{"formula": "4H-SiC(000-1) with one H per top C atom, after an uptake of 6.1 HCl nm⁻²", "case": "0.98 nm² cell", "xc": "HSE06//r²SCAN+rVV10", "remark": "a rebuilt layer, which a real surface needn't reach; on the hexagonally stacked one of this polytype's two terraces; r2SCAN+rVV10 missed its lab check on level shifts", "Ev of the slab's upper half relative to E_vac [eV]": -6.14, "E_CBM − E_vac for the slab's top half [eV]": -2.47}